DFT results

r²SCAN predicts that an O vacancy with 2 H atoms added near the interface between orthorhombic Hf$_{0.5}$Zr$_{0.5}$O$_{2}$(100) and amorphous Al$_{2}$O$_{3}$ (0.0 Å into the amorphous Al2O3 from interface 1) (remark: one site in one model; a lower structure may be missing; the passivant doesn't stay bonded at the defect; a nearby site is lower; a lower state of another sort isn't counted; its depth differs with its charge; not checked against measurements) has a binding energy (positive if bound) relative to 2 separate atoms of interstitial H 6.5 Å into the orthorhombic Hf0.5Zr0.5O2 (Fermi level at the VBM of orthorhombic Hf0.5Zr0.5O2) of 0.38 eV.